Formula, System, Method, Remark, Switching barrier [meV per formula unit]
polar orthorhombic (Pca21) HfO2 with Ba on 3.12% of the cation sites and compensating vacancies on 1.56% of the O sites, "(001) film at +1% biaxial strain, one quasi-random Hf31BaO63 cell, lowest unconstrained path found for polarization reversal in 32 formula units", DFT-LDA, not checked against measurements; the path passes a structure below both polar states, 31.8
"Mg and Zr co-doped wurtzite AlN (25% and 25% of cation sites, respectively)", "stress-free, one Al₂₄Mg₁₂Zr₁₂N₄₈ SQS, homogeneous ferroelectric reversal along the path through the layered-hexagonal nonpolar reference", HSE06 on r2SCAN+rVV10 geometries, not checked against measurements, 43.5